First-principles data

Calculations on the reaction Hf(NMe2)4 → Hf(NMe2)3* + NMe2* (Hf(NMe2)4 = tetrakis(dimethylamido)hafnium) at a full inhibitor layer of butyl(dimethylamino)dimethylsilane (bound by SiMe2(nBu)(NMe2) → SiC8H20N* + ½ H2; 2.0 per nm²) on bare W(110) (1.48 nm² cell) with rev-vdW-DF2//r2SCAN+rVV10 (remark: not checked against measurements) yield a transition-state energy (relative to the separated reactants) of 1.98 eV, an activation barrier (from the adsorbed state) of 2.79 eV and a shift of the transition-state energy by the inhibitor (inhibited less uninhibited surface, each at its best site) of 4.98 eV.